DFT results

At the PBEsol, harmonic level, Li₃NiCoO₅ (space group P1̄, no. 2) (element: Li) shows a root-mean-square displacement of Li along one axis at 298 K by PBEsol of 0.108 Å.